formula; symmetry; case; functional; result
GePS; Pnma; -; hybrid DFT (HSE06); calculated direct gap E_g^dir 1.52 eV
Ba2Gd2O5; P4mm; (101) face; DFT (r2SCAN); specific surface energy 0.66 J m⁻²
Mg2O6SnZr; R3; -; DFT (r2SCAN); net magnetic moment μ 0.00 μB per atom
ZnO; P42/mnm; -; DFT (r2SCAN); "largest principal value of the r2SCAN BTE lattice thermal conductivity tensor at 300 K 28.65 W/m·K; r2SCAN lattice thermal conductivity to linear CTE ratio κ_L/α at 300 K 7.70 MW/m"